Calculated properties

amorphous In-Ga-Zn oxide (In:Ga:Zn = 1:4:1), O atom (bonded to 1 In and 2 Ga; 3.05 Å from the defect) at an O vacancy (charge +2; the missing O was bonded to 1 In, 1 Ga and 1 Zn; nearest metals Zn at 2.2 Å, In at 2.4 Å, Ga at 2.7 Å, Ga at 3.2 Å and Ga at 3.8 Å) / r2SCAN (remark: not checked against measurements; a learned potential made the glass; without the cell's charged background, about 0.2 eV higher per unit of positive charge; with the core hole its sign may differ) / initial-state O 1s binding-energy shift (relative to its element's mean in the defect-free film): 0.16 eV / initial-state O 1s binding-energy shift (relative to the same atom without the defect): 0.32 eV
amorphous In-Zn oxide (In:Zn = 2:1), O atom (bonded to 3 In and 1 Zn; 3.34 Å from the defect) at an O vacancy holding two H (charge +2; as one H on metal and a hydroxyl; the missing O was bonded to 4 In; nearest metals In at 2.1 Å, In at 2.3 Å, In at 2.3 Å, In at 2.7 Å and Zn at 3.7 Å) / r2SCAN (remark: not checked against measurements; a learned potential made the glass; without the cell's charged background, about 0.2 eV higher per unit of positive charge; with the core hole its sign may differ) / initial-state O 1s binding-energy shift (relative to its element's mean in the defect-free film): -0.22 eV / initial-state O 1s binding-energy shift (relative to the same atom without the defect): 0.17 eV
a-InGaZnO4, O atom (bonded to 4 Zn; 2.86 Å from the defect) at an O vacancy with one H 4.0 Å away (charge -1; as H on metal; the missing O was bonded to 1 In, 1 Ga and 1 Zn; the metals nearest to the vacant site are Ga at 1.4 Å, In at 1.7 Å, Zn at 2.2 Å, Zn at 3.3 Å and In at 3.5 Å) / r2SCAN (remark: not checked against measurements; a learned potential made the glass; metals trap two of the electrons, and in HSE06 such forms are almost never as stable as charge +1; without the cell's charged background, about 0.2 eV higher per unit of positive charge; with the core hole its sign may differ) / initial-state O 1s binding-energy shift (relative to its element's mean in the defect-free film): 0.24 eV / initial-state O 1s binding-energy shift (relative to the same atom without the defect): 0.45 eV
amorphous In-Ga-Zn oxide (In:Ga:Zn = 2:3:1), O atom (bonded to 2 In and 1 Ga; 3.28 Å from the defect) at an O vacancy (charge +2; the missing O was bonded to 2 In and 2 Ga; nearest metals Ga at 2.4 Å, In at 2.5 Å, Ga at 2.6 Å, In at 2.9 Å and In at 3.6 Å) / r2SCAN (remark: not checked against measurements; a learned potential made the glass; without the cell's charged background, about 0.2 eV higher per unit of positive charge; with the core hole its sign may differ) / initial-state O 1s binding-energy shift (relative to its element's mean in the defect-free film): -0.21 eV / initial-state O 1s binding-energy shift (relative to the same atom without the defect): 0.29 eV
non-crystalline In–Ga–Zn oxide with [In]:[Ga]:[Zn] = 2:1:3, O atom (bonded to 3 Zn; 2.30 Å from the defect) at interstitial H (charge +1; as a hydroxyl; nearest metals Ga at 2.4 Å, Zn at 2.6 Å, Zn at 2.7 Å, In at 2.7 Å and Ga at 3.0 Å) / r2SCAN (remark: not checked against measurements; a learned potential made the glass; without the cell's charged background, about 0.2 eV higher per unit of positive charge; with the core hole its sign may differ) / initial-state O 1s binding-energy shift (relative to its element's mean in the defect-free film): 0.08 eV / initial-state O 1s binding-energy shift (relative to the same atom without the defect): 0.06 eV
non-crystalline In–Ga–Zn oxide with [In]:[Ga]:[Zn] = 3:1:1, O atom (bonded to 3 In and 1 Zn; 3.91 Å from the defect) at an O vacancy holding one H (charge -1; as H on metal; the missing O was bonded to 2 In and 2 Zn; nearest metals Zn at 1.7 Å, In at 1.9 Å, Zn at 2.2 Å, In at 2.4 Å and Zn at 3.3 Å) / r2SCAN (remark: not checked against measurements; a learned potential made the glass; it may ionize in a larger cell; metals trap two of the electrons, and in HSE06 such forms are almost never as stable as charge +1; without the cell's charged background, about 0.2 eV higher per unit of positive charge; with the core hole its sign may differ) / initial-state O 1s binding-energy shift (relative to its element's mean in the defect-free film): 0.44 eV / initial-state O 1s binding-energy shift (relative to the same atom without the defect): -0.01 eV
amorphous In-Ga oxide (In:Ga = 2:1), O atom (bonded to 2 In and 1 Ga; 3.58 Å from the defect) at an O vacancy (charge 0; the missing O was bonded to 1 In and 2 Ga; nearest metals In at 1.8 Å, Ga at 1.8 Å, Ga at 2.7 Å, Ga at 3.0 Å and In at 3.6 Å) / r2SCAN (remark: not checked against measurements; a learned potential made the glass; the structure isn't a minimum in HSE06; it may ionize in a larger cell; with the core hole its sign may differ) / initial-state O 1s binding-energy shift (relative to its element's mean in the defect-free film): -0.30 eV / initial-state O 1s binding-energy shift (relative to the same atom without the defect): -0.05 eV
amorphous GaZnO_x (Ga/Zn = 5/1), O atom (bonded to 3 Ga; 3.66 Å from the defect) at interstitial H (charge -1; as a hydroxyl; nearest metals Ga at 2.3 Å, Ga at 2.6 Å, Ga at 2.7 Å, Zn at 3.0 Å and Ga at 3.2 Å) / r2SCAN (remark: not checked against measurements; a learned potential made the glass; metals trap two of the electrons; includes a lasting rearrangement of the glass; without the cell's charged background, about 0.2 eV higher per unit of positive charge; with the core hole its sign may differ) / initial-state O 1s binding-energy shift (relative to its element's mean in the defect-free film): -0.23 eV / initial-state O 1s binding-energy shift (relative to the same atom without the defect): 0.26 eV
amorphous In-Ga-Zn oxide (In:Ga:Zn = 4:1:1), O atom (bonded to 3 In; 3.39 Å from the defect) at interstitial H (charge -1; as a hydroxyl; nearest metals In at 2.6 Å, In at 2.6 Å, In at 2.7 Å, Ga at 3.1 Å and In at 3.1 Å) / r2SCAN (remark: not checked against measurements; a learned potential made the glass; metals trap two of the electrons, and in HSE06 such forms are almost never as stable as charge +1; includes a lasting rearrangement of the glass; without the cell's charged background, about 0.2 eV higher per unit of positive charge; with the core hole its sign may differ) / initial-state O 1s binding-energy shift (relative to its element's mean in the defect-free film): -0.43 eV / initial-state O 1s binding-energy shift (relative to the same atom without the defect): 0.12 eV
amorphous GaZnO_x (Ga/Zn = 1/1), O atom (of a hydroxyl; neighbours Ga at 2.05 Å (which has 3 O), Zn at 2.08 Å (4 O), Ga at 2.15 Å (5 O); H at 0.967 Å; 0.97 Å from the defect) at interstitial H (charge -1; as a hydroxyl; nearest metals Ga at 2.5 Å, Ga at 2.6 Å, Zn at 2.6 Å, Zn at 2.9 Å and Zn at 3.4 Å) / r2SCAN (remark: not checked against measurements; a learned potential made the glass; metals trap two of the electrons; includes a lasting rearrangement of the glass; without the cell's charged background, about 0.2 eV higher per unit of positive charge; with the core hole its sign may differ) / initial-state O 1s binding-energy shift (relative to its element's mean in the defect-free film): 0.77 eV / initial-state O 1s binding-energy shift (relative to the same atom without the defect): 1.28 eV
amorphous In-Ga oxide (In:Ga = 1:2), O atom (bonded to 2 In and 1 Ga; 3.76 Å from the defect) at interstitial H (charge -1; as H on metal; nearest metals Ga at 1.8 Å, In at 2.1 Å, In at 2.4 Å, In at 3.3 Å and Ga at 3.5 Å) / r2SCAN (remark: not checked against measurements; a learned potential made the glass; usually not the lowest form at this charge; includes a lasting rearrangement of the glass; without the cell's charged background, about 0.2 eV higher per unit of positive charge; with the core hole its sign may differ) / initial-state O 1s binding-energy shift (relative to its element's mean in the defect-free film): -0.42 eV / initial-state O 1s binding-energy shift (relative to the same atom without the defect): -0.38 eV
amorphous InGaO_x (In/Ga = 1/5), O atom (bonded to 3 Ga; 1.68 Å from the defect) at interstitial H (charge +1; as a hydroxyl; nearest metals Ga at 2.5 Å, Ga at 2.6 Å, In at 2.8 Å, Ga at 2.8 Å and Ga at 2.8 Å) / r2SCAN (remark: not checked against measurements; a learned potential made the glass; includes a lasting rearrangement of the glass; without the cell's charged background, about 0.2 eV higher per unit of positive charge; with the core hole its sign may differ) / initial-state O 1s binding-energy shift (relative to its element's mean in the defect-free film): 0.73 eV / initial-state O 1s binding-energy shift (relative to the same atom without the defect): 0.39 eV
amorphous InGaO_x (In/Ga = 1/1), O atom (bonded to 3 Ga; 2.59 Å from the defect) at interstitial H (charge -1; as a hydroxyl; nearest metals Ga at 2.4 Å, In at 2.5 Å, In at 2.6 Å, Ga at 2.6 Å and Ga at 2.8 Å) / r2SCAN (remark: not checked against measurements; a learned potential made the glass; it may ionize in a larger cell; metals trap two of the electrons, and in HSE06 such forms are almost never as stable as charge +1; includes a lasting rearrangement of the glass; without the cell's charged background, about 0.2 eV higher per unit of positive charge; with the core hole its sign may differ) / initial-state O 1s binding-energy shift (relative to its element's mean in the defect-free film): 0.34 eV / initial-state O 1s binding-energy shift (relative to the same atom without the defect): -0.06 eV
amorphous GaZnO_x (Ga/Zn = 1/5), O atom (bonded to 1 Ga and 2 Zn; 3.30 Å from the defect) at interstitial H (charge +1; as a hydroxyl; nearest metals Zn at 2.4 Å, Zn at 2.5 Å, Zn at 2.6 Å, Zn at 2.6 Å and Ga at 2.8 Å) / r2SCAN (remark: not checked against measurements; a learned potential made the glass; without the cell's charged background, about 0.2 eV higher per unit of positive charge; with the core hole its sign may differ) / initial-state O 1s binding-energy shift (relative to its element's mean in the defect-free film): -0.24 eV / initial-state O 1s binding-energy shift (relative to the same atom without the defect): 0.07 eV
amorphous GaZnO_x (Ga/Zn = 2/1), O atom (bonded to 1 Ga and 2 Zn; 3.39 Å from the defect) at interstitial H (charge -1; as a hydroxyl; nearest metals Zn at 2.2 Å, Zn at 2.5 Å, Ga at 2.5 Å, Ga at 2.7 Å and Ga at 2.7 Å) / r2SCAN (remark: not checked against measurements; a learned potential made the glass; the structure isn't a minimum in HSE06; metals trap two of the electrons; includes a lasting rearrangement of the glass; without the cell's charged background, about 0.2 eV higher per unit of positive charge; with the core hole its sign may differ) / initial-state O 1s binding-energy shift (relative to its element's mean in the defect-free film): -0.67 eV / initial-state O 1s binding-energy shift (relative to the same atom without the defect): -0.42 eV
a-In2O3, O atom (bonded to 5 In; to 3 In without the defect; 3.09 Å from the defect) at interstitial H (charge -1; as a hydroxyl; nearest metals In at 2.4 Å, In at 2.5 Å, In at 2.7 Å, In at 2.9 Å and In at 2.9 Å) / r2SCAN (remark: not checked against measurements; a learned potential made the glass; it may ionize in a larger cell; metals trap two of the electrons, and in HSE06 such forms are almost never as stable as charge +1; includes a lasting rearrangement of the glass; without the cell's charged background, about 0.2 eV higher per unit of positive charge; with the core hole its sign may differ) / initial-state O 1s binding-energy shift (relative to its element's mean in the defect-free film): -0.14 eV / initial-state O 1s binding-energy shift (relative to the same atom without the defect): -0.23 eV
amorphous In-Ga-Zn oxide (In:Ga:Zn = 2:1:2), O vacancy holding one H (charge +1) / r2SCAN (remark: not checked against measurements; a learned potential made the glass; without the cell's charged background, about 0.2 eV higher per unit of positive charge; with the core hole its sign may differ; some sites include a lasting rearrangement of the glass) / initial-state O 1s binding-energy shift (averaged over the O within 4 Å of the defect, relative to the same atoms without it, mean over 21 sites): 0.11 eV / initial-state O 1s binding-energy shift (averaged over the O within 4 Å of the defect, relative to the same atoms without it, lowest of 21 sites): -0.07 eV / initial-state O 1s binding-energy shift (averaged over the O within 4 Å of the defect, relative to the same atoms without it, highest of 21 sites): 0.25 eV
a-Ga2O3, O atom (bonded to 3 Ga; 3.29 Å from the defect) at an O vacancy (charge +2; the missing O was bonded to 3 Ga; nearest metals Ga at 1.7 Å, Ga at 2.1 Å, Ga at 2.8 Å, Ga at 3.1 Å and Ga at 3.6 Å) / r2SCAN (remark: not checked against measurements; a learned potential made the glass; includes a lasting rearrangement of the glass; without the cell's charged background, about 0.2 eV higher per unit of positive charge; with the core hole its sign may differ) / initial-state O 1s binding-energy shift (relative to its element's mean in the defect-free film): 1.42 eV / initial-state O 1s binding-energy shift (relative to the same atom without the defect): 0.37 eV
non-crystalline In–Ga–Zn oxide with [In]:[Ga]:[Zn] = 3:2:1, O atom (bonded to 3 In and 1 Zn; 3.76 Å from the defect) at an O vacancy with one H 2.9 Å away (charge -1; as H on metal; the missing O was bonded to 1 In, 1 Ga and 2 Zn; the metals nearest to the vacant site are Ga at 1.7 Å, In at 1.9 Å, Zn at 2.2 Å, Zn at 2.3 Å and In at 3.6 Å) / r2SCAN (remark: not checked against measurements; a learned potential made the glass; it may ionize in a larger cell; metals trap two of the electrons, and in HSE06 such forms are almost never as stable as charge +1; without the cell's charged background, about 0.2 eV higher per unit of positive charge; with the core hole its sign may differ) / initial-state O 1s binding-energy shift (relative to its element's mean in the defect-free film): -0.63 eV / initial-state O 1s binding-energy shift (relative to the same atom without the defect): -0.43 eV
amorphous In-Zn oxide (In:Zn = 1:1), O atom (bonded to 3 In and 2 Zn; to 3 In and 1 Zn without the defect; 3.11 Å from the defect) at interstitial H (charge -1; as H on metal; nearest metals Zn at 1.7 Å, Zn at 1.7 Å, Zn at 2.1 Å, In at 3.4 Å and Zn at 3.5 Å) / r2SCAN (remark: not checked against measurements; a learned potential made the glass; usually not the lowest form at this charge; includes a lasting rearrangement of the glass; without the cell's charged background, about 0.2 eV higher per unit of positive charge; with the core hole its sign may differ) / initial-state O 1s binding-energy shift (relative to its element's mean in the defect-free film): 0.10 eV / initial-state O 1s binding-energy shift (relative to the same atom without the defect): 0.45 eV
amorphous In-Ga-Zn oxide (In:Ga:Zn = 2:1:1), O atom (bonded to 2 In and 1 Zn; 3.95 Å from the defect) at an O vacancy with one H 3.7 Å away (charge -1; as H on metal; the missing O was bonded to 1 In, 1 Ga and 1 Zn; the metals nearest to the vacant site are In at 2.2 Å, In at 2.6 Å, Ga at 3.3 Å, Zn at 3.6 Å and Ga at 3.8 Å) / r2SCAN (remark: not checked against measurements; a learned potential made the glass; it may ionize in a larger cell; metals trap two of the electrons, and in HSE06 such forms are almost never as stable as charge +1; includes a lasting rearrangement of the glass; without the cell's charged background, about 0.2 eV higher per unit of positive charge; with the core hole its sign may differ) / initial-state O 1s binding-energy shift (relative to its element's mean in the defect-free film): -0.20 eV / initial-state O 1s binding-energy shift (relative to the same atom without the defect): 0.02 eV
amorphous InZnO_x (In/Zn = 1/2), O atom (bonded to 2 In and 2 Zn; 2.95 Å from the defect) at an O vacancy (charge +2; the missing O was bonded to 2 In and 2 Zn; nearest metals Zn at 2.2 Å, In at 2.5 Å, Zn at 2.6 Å, In at 2.6 Å and Zn at 3.3 Å) / r2SCAN (remark: not checked against measurements; a learned potential made the glass; without the cell's charged background, about 0.2 eV higher per unit of positive charge; with the core hole its sign may differ) / initial-state O 1s binding-energy shift (relative to its element's mean in the defect-free film): 0.15 eV / initial-state O 1s binding-energy shift (relative to the same atom without the defect): 0.25 eV
non-crystalline In–Ga–Zn oxide with [In]:[Ga]:[Zn] = 5:1:3, O atom (bonded to 2 Ga and 2 Zn; 2.64 Å from the defect) at interstitial H (charge -1; as H on metal; nearest metals Zn at 1.7 Å, Zn at 1.9 Å, In at 2.3 Å, Ga at 2.4 Å and Zn at 3.1 Å) / r2SCAN (remark: not checked against measurements; a learned potential made the glass; usually not the lowest form at this charge; without the cell's charged background, about 0.2 eV higher per unit of positive charge; with the core hole its sign may differ) / initial-state O 1s binding-energy shift (relative to its element's mean in the defect-free film): 0.36 eV / initial-state O 1s binding-energy shift (relative to the same atom without the defect): -0.04 eV
amorphous InZnO_x (In/Zn = 1/3), O atom (bonded to 2 In and 2 Zn; 3.14 Å from the defect) at an O vacancy holding one H (charge +1; as H on metal; the missing O was bonded to 2 In and 2 Zn; nearest metals Zn at 1.9 Å, Zn at 2.2 Å, In at 2.4 Å, In at 2.4 Å and Zn at 3.1 Å) / r2SCAN (remark: not checked against measurements; a learned potential made the glass; without the cell's charged background, about 0.2 eV higher per unit of positive charge; with the core hole its sign may differ) / initial-state O 1s binding-energy shift (relative to its element's mean in the defect-free film): 0.30 eV / initial-state O 1s binding-energy shift (relative to the same atom without the defect): 0.13 eV
amorphous In-Ga-Zn oxide (In:Ga:Zn = 1:2:1), O atom (neighbours Ga at 1.91 Å (which has 5 O), Ga at 1.97 Å (5 O), Ga at 1.97 Å (6 O); 2.43 Å from the defect) at interstitial H (charge -1; as H on metal; nearest metals Zn at 1.6 Å, Ga at 1.8 Å, Ga at 2.6 Å, Ga at 3.2 Å and In at 3.2 Å) / r2SCAN (remark: not checked against measurements; a learned potential made the glass; usually not the lowest form at this charge; includes a lasting rearrangement of the glass; without the cell's charged background, about 0.2 eV higher per unit of positive charge; with the core hole its sign may differ) / initial-state O 1s binding-energy shift (relative to its element's mean in the defect-free film): -0.47 eV / initial-state O 1s binding-energy shift (relative to the same atom without the defect): -0.93 eV
non-crystalline In–Ga–Zn oxide with [In]:[Ga]:[Zn] = 1:1:4, O atom (of a hydroxyl; neighbours Zn at 2.04 Å (which has 4 O), Zn at 2.16 Å (6 O), Zn at 2.19 Å (4 O); H at 0.964 Å; 0.96 Å from the defect) at interstitial H (charge -1; as a hydroxyl; nearest metals Zn at 2.5 Å, Zn at 2.7 Å, Zn at 2.8 Å, Zn at 2.8 Å and Ga at 3.0 Å) / r2SCAN (remark: not checked against measurements; a learned potential made the glass; metals trap two of the electrons, and in HSE06 such forms are almost never as stable as charge +1; without the cell's charged background, about 0.2 eV higher per unit of positive charge; with the core hole its sign may differ) / initial-state O 1s binding-energy shift (relative to its element's mean in the defect-free film): 0.19 eV / initial-state O 1s binding-energy shift (relative to the same atom without the defect): -0.03 eV
amorphous InZnO_x (In/Zn = 5/1), O atom (bonded to 3 In; 3.12 Å from the defect) at an O vacancy (charge +2; the missing O was bonded to 3 In; nearest metals In at 2.3 Å, In at 2.4 Å, In at 2.4 Å, In at 3.2 Å and In at 3.5 Å) / r2SCAN (remark: not checked against measurements; a learned potential made the glass; without the cell's charged background, about 0.2 eV higher per unit of positive charge; with the core hole its sign may differ) / initial-state O 1s binding-energy shift (relative to its element's mean in the defect-free film): 0.10 eV / initial-state O 1s binding-energy shift (relative to the same atom without the defect): 0.40 eV